First-principles data

Formula	Symmetry	Case	Method	Remark	Highest Γ-point phonon frequency [cm-1]
trigonal Pd3AgCu2	P-3m1	strained +1.2% in shear between [11-20] and [0001]	EAM (force field)	without LO-TO splitting	235